Calculated properties

[PBEsol on HSE06 geometries] alpha-germanium, Zn interstitial (Zn_i), at the measured lattice, charge +1, spin 1/2, about Td symmetry, nucleus: Ge with 4 Ge at 2.45 Å, 7.36 Å from the atom with the most spin, mean of 4 alike (remark: probably depends on the cell's size; the isotropic part lacks core polarization): a_iso(⁷³Ge) = -2.31 MHz, anisotropic ⁷³Ge hyperfine coupling constant b (A∥ = a + 2b) = -0.03 MHz